First-principles data

fcc-Ir(111)/Si/fcc-Ir(111) with an interfacial Si areal density of 3.5 nm⁻², bottom-up layer sequence, 0° between close-packed rows, leads aligned with one another by LAK + Landauer transport (remark: the same calculation in r2SCAN missed its lab check on sharp joins of pure metals; an idealized interface) => ASR (area-specific resistance) 0.326 fΩ m², average electron reflection coefficient 37.8 %, areal Landauer conductance 1.157 ×10¹⁵ S/m²